Computed values

| compound | space group | case | method | remark | result |
|---|---|---|---|---|---|
| gaseous VH3 | - | name: vanadium trihydride | ωB97M-V//ωB97X-D3(BJ) | - | V 3d contribution to the orbital occupied by the extra electron at the optimized anion geometry 85 %; V 4s contribution to the orbital occupied by the extra electron at the optimized anion geometry 13 %; RMS radius of the excess-electron orbital in the relaxed anion 1.2 Å |
| cubic Ga3RuY | Pm-3m | cell and coordinates from the r²SCAN meta-GGA | PBEsol + Boltzmann transport with a constant mean free path | the same calculation in r2SCAN missed its lab check; the mean Hall coefficient's sign depends on the scattering that is assumed | 295 K ordinary Hall coeff. (low field, − for electrons, + for holes) 2.47 ×10⁻¹⁰ m³/C |
| first intermediate along the pathway for aqueous Si–O cleavage by HF in SiO2 modeled as the Si(OSiH3)F2-OSiH3 cluster | - | 6 further explicit waters, etchant at 1 mol/L, associative path; at this point: adduct | B3LYP-D4/C-PCM | - | r(Si–O_leaving) 1.665 Å |
| gaseous ReF3 | - | name: rhenium trifluoride | ωB97M-V without VV10//ωB97X-D3(BJ) | - | net dipole moment 0.00 D |
| Mo5Si3 | I4/mcm | Si vacancy, the 8h Si site | RPBE + dilute-defect thermodynamics | not checked against measurements | low-T effective defect formation energy, E_f^eff, for the on-stoichiometry crystal 2.00 eV |
| the gas-phase dissociative ionization e⁻ + MoClBr2 → MoClBr + Br⁺ + 2 e⁻ | - | - | B2GP-PLYP-D3(BJ)//ωB97X-D3(BJ) | not checked against measurements | thermodynamic threshold energy at 0 K 15.09 eV |
| CH3OH on Rh(111) in the presence of preadsorbed acac (1.9 ligands/nm²) | - | 1.57 nm² cell, acac: acetylacetonate | rev-vdW-DF2 | - | d(O_ads–Rh_surf), shortest 2.23 Å; intramolecular C–H bond length of the adsorbed species 1.10 Å; intramolecular C–O bond length of the adsorbed species 1.44 Å; intramolecular O–H bond length of the adsorbed species 1.00 Å |
| reduced-density amorphous InGaZnO4 (ρ = 5.24 g cm⁻³) | - | Ga atom (bonded to 4 O; 2.55 Å from the defect) at interstitial H (charge -1; as H on metal; nearest metals Ga at 1.6 Å, Ga at 1.8 Å, Ga at 2.6 Å, Zn at 2.7 Å and Zn at 3.4 Å) | HSE06 on r²SCAN geometries | such values missed their lab check; a learned potential made the glass; usually not the lowest form at this charge; the sign means little, as η is near 1 | ⁷¹Ga quadrupole coupling constant (C_Q) 6.6 MHz |
| pseudomorphic Pd/Pt(100) | - | - | r²SCAN+rVV10 | this method missed its lab check on wetting; this method wrongly makes the bulk metal magnetic | incremental formation energy per atom of layer 1 vs. unstrained bulk metal (negative values indicate wetting) -0.20 eV; ΔEf (ML 2) per atom vs. unstrained bulk metal -0.01 eV; ΔEf (ML 3) per atom vs. unstrained bulk metal 0.01 eV; Δγ for the first monolayer, bulk-metal reference -0.42 J/m² |
| fragmentation of gaseous HfCl2(NH2) into HfCl2 and NH2⁻ upon electron capture | - | - | CCSD(T)//ωB97X-D3(BJ) | not checked against measurements; spin-contaminated | thermodynamic threshold energy at 0 K 3.76 eV |
| ZnF2(110) | - | reaction ZnH* + F* + SiH4(g) → ZnH2* + SiH3F(g) at a top Zn atom (originally bonded to 5 F), 1.65 nm² slab cell | r²SCAN+rVV10 | not checked against measurements; a state may be metastable | reaction energy of ligand uptake 0.36 eV |
| bare Si(100) in the p(2×2) buckled-dimer reconstruction | - | C atom (bonded to H and 2 C, and to Si of the surface; one of 2 alike) of intact adsorbed aniline, areal coverage of 0.85 per square nanometer | r²SCAN+rVV10 | - | C–H bond length 1.09 Å; C-C bond distance 1.50 Å; C–Si bond length to the surface 2.00 Å; height above the topmost non-hydrogen atom of the adsorbate-free surface 1.7 Å |
| dehydrated amorphous SiO2 with strained, exposed Si sites and 1.4 free OH/nm² | - | C atom (bonded to 3 H and C) of intact adsorbed EtCOOH, areal coverage of 0.69 per square nanometer | r²SCAN on r²SCAN+rVV10 geometries | one small patch, and a learned potential made the glass; the surface is metastable, as it has a lower form; at best metastable, as a reacted form is lower | Bader charge on C in the ground state 0.05 e; atoms-in-molecules (AIM) charge on C with the core vacancy present and its charge counted -1.08 e; change in adsorbate Bader electron population from the ground state to the core-hole state (overestimates electron transfer) 0.07 |
| HCHO adsorbed on Ni(111) | - | - | rev-vdW-DF2 | this method missed its lab check | surface binding energy of the adsorbate, Eb (negative if bound) -1.02 eV; formation energy referenced to gas-phase CH4, H2O and H2 1.32 eV |
| wurtzite ZnO(0001) film sandwiched between Nb-terminated NbN(111) electrodes under short-circuit conditions | - | 8 cation layers thick, rock-salt NbN strained to match the film, single domain | PBEsol on r²SCAN+rVV10 geometries | not checked against measurements; an interface reacted; carriers spilled into the film in r2SCAN+rVV10, so barriers and fields reflect a pinned band edge, not the interface | out-of-plane internal field E_int in the film (positive if parallel to the polarization) 4.0 MV/cm |
| orthorhombic-phase (100) Hf0.5Zr0.5O2 on top of a-SiO2 | - | O vacancy (charge 0; 0.4 Å into the orthorhombic Hf0.5Zr0.5O2 from the interface; nearest its centre are Zr at 1.8 Å, Hf at 1.9 Å and O at 2.6 Å) in a stack | PBEsol on HSE06 geometries | atoms' shifts narrowly missed their lab check; one small model of the interface; the alloy is an ordered stand-in | initial-state contribution to the defect-induced Si 2p binding-energy shift of an atom 3.5 Å from the defect's center 0.01 eV; average initial-state O 1s BE shift due to the defect for the 2 atoms in the lower-valued of 2 groups 3.6 Å from its center 0.00 eV; defect-induced chemical shift of the oxygen 1s binding energy (initial state, one atom, higher-valued of 2 environments at 3.6 Å from the defect centre) 0.04 eV |